Calculated properties

formula & symmetry & case & theory & result \\
\hline
MgCdSe$_{2}$ & #8 & CB electrons & r2SCAN+SOC & Seebeck coefficient S at T = 900 K and doping concentration 1e+18 cm⁻³ -415 uV/K; Seebeck coefficient S at T = 900 K and doping concentration 1e+19 cm⁻³ -225 uV/K; Seebeck coefficient S at T = 900 K and doping concentration 1e+20 cm⁻³ -80 uV/K \\
MgCdS$_{2}$ & #160 & hole transport & r2SCAN+SOC & Seebeck coefficient S at T = 900 K and doping concentration 1e+18 cm⁻³ 745 uV/K; Seebeck coefficient S at T = 900 K and doping concentration 1e+19 cm⁻³ 547 uV/K; Seebeck coefficient S at T = 900 K and doping concentration 1e+20 cm⁻³ 350 uV/K; Seebeck coefficient S at T = 900 K and doping concentration 1e+21 cm⁻³ 166 uV/K \\